DFT results

BaSCl in C2/m by HSE06 → calculated direct gap Eg,dir 3.353 eV
MgPbSSe in R3m, -2.4% uniaxial strain along [0001] by PBEsol → calculated direct gap Eg,dir 0.895 eV
Na3LiGa4C4 in P-6m2 by AM05 (remark: doubtful: the gap is so narrow that the bands may be crossed or inverted) → calculated direct gap Eg,dir 0.197 eV
sphalerite-type CdSe, +1.5% uniaxial strain parallel to [111] by WC → calculated direct gap Eg,dir 0.343 eV [expt.: unstrained CdSe (sphalerite, F-43m): band gap 1.7 eV (300 K, direct)]